1. α-GeTe in R3m: r2SCAN+rVV10 calculated spin-orbit-corrected direct band-gap energy 0.70 eV
2. Y3Au3Sb4 in I-43d, #220, Sn substituting for Sb: r2SCAN with HSE06 band edges (remark: further charges may be stable) unpaired-electron count n_unp at a net charge of +2 1, unpaired-electron count n_unp at a net charge of 0 1, unpaired-electron count n_unp at a net charge of -1 0.00
3. CaCuN in P42/mmc, La on Ca's site, in the growth that favours it most: r2SCAN with HSE06 band edges (remark: further charges may be stable) ΔH_f (E_F = E_VBM + E_g/2) 0.20 eV
4. ZnGaAlO4 in Imma, #74, Eu substituting for Zn, at the allowed chemical potentials that minimize its formation energy: r2SCAN with HSE06 band edges ΔH_f (E_F = E_VBM + E_g/2) 1.20 eV
5. Sr3Al2P4 in C2/c, #15, C substituting for P, 8f site, fractional coordinates 0.16, 0.08, 0.58: r2SCAN with HSE06 band edges unpaired-electron count n_unp at a net charge of +2 1, unpaired-electron count n_unp at a net charge of +1 0.00, unpaired-electron count n_unp at a net charge of 0 1, unpaired-electron count n_unp at a net charge of -1 0.00
6. CdZnGe2As4 in I-4: r2SCAN formation energy -0.18 eV per atom
7. CdGeN2 (cadmium germanium nitride) in I-42d, #122, Ge-on-Cd antisite defect, Δμ from equilibrium with the host's decomposition products: r2SCAN with HSE06 band edges (remark: further charges may be stable) formation energy (charge +2, Fermi level at VBM) -2.33 eV, formation energy (charge +1, Fermi level at VBM) -0.38 eV, formation energy (charge 0, Fermi level at VBM) 1.63 eV
8. eta-W6Fe6C (1 1 0) surface, top layer W2Fe3C, then Fe: r2SCAN work function Φ 4.30 eV
9. Zn4P6N12S in I-43m, #217, Nd substituting for Zn, Δμ from equilibrium with the host's decomposition products: r2SCAN with HSE06 band edges formation energy (charge +1, Fermi level at VBM) -1.56 eV, formation energy (charge 0, Fermi level at VBM) 3.06 eV, formation energy (charge -1, Fermi level at VBM) 8.19 eV, formation energy (charge -2, Fermi level at VBM) 13.56 eV, formation energy (charge -3, Fermi level at VBM) 19.08 eV
10. C9H10AgNO2 in P21, (012) surface, ending in H (out of CNH3) over H, C (out of CH2), C, 2 H, H (out of CH4), C, OH, ONH, half a plane of C, Ag2C2 (out of Ag2C3H2), C2O, CH, CNH2 (out of CNH3) and 2 H, from the bulk band edges: r2SCAN+rVV10 ionization potential 5.22 eV
11. GaAl3O6 in R-3, #148, neutral Al vacancy, Wyckoff position 6c at (0, 0, 0.43), Al-rich limit: r2SCAN unrelaxed defect formation energy 14.27 eV, ΔM_tot 3 Bohr magnetons
12. LaSe2 (lanthanum diselenide) in P4/nmm, #129, (1 0 0) slab, top layer a half-occupied layer of LaSe2, then LaSe2: r2SCAN+rVV10 La surface-atom displacement along the outward normal, referenced to the slab center -0.28 Å